First-principles data

Formula, Space group, System, Theory, Remark, Surface formation energy [J m⁻²]
Lu1 O6 Sc1 Sr3, C2, (101̄) surface plane, r2SCAN meta-GGA, -, 0.5
Bi1 O7 Y3, P1̄, (11̄2) surface plane, r2SCAN meta-GGA, -, 0.9
epsilon-FeSi, -, "(201) surface plane, without spin polarization", DFT (PBEsol), -, 3.0
Al1 Au4 Pd5, Cmmm, (151) surface plane, DFT (PBEsol), -, 1.4
Bi1 K1 Mg1, P6₃/mmc, (101̄2) surface plane, r2SCAN meta-GGA, -, 0.2
Cs1 S6 Ta1 Ti2, P6₃/mcm, (0001) surface plane, r2SCAN meta-GGA, -, 0.2
Bi2 In1 S12 Y5, C2/c, (111) surface plane, r2SCAN meta-GGA, -, 0.5
Au1 Ba3 O4, I4/mmm, (100) surface plane, r2SCAN+rVV10, -, 0.8
Ni2 O8 Pb1 V2, R3̄, (0001) surface plane, r2SCAN+U, may be polar, 1.6
Ga4 Tm1 Zr1, Imm2, (001) surface plane, r2SCAN meta-GGA, -, 1.4
ordered Ga₀.₂₅Al₀.₇₅Te, P3m1, (0001) surface plane, r2SCAN+rVV10, -, 0.1
Mo1 Pt8, I4/mmm, (100) surface plane, r2SCAN meta-GGA, -, 2.1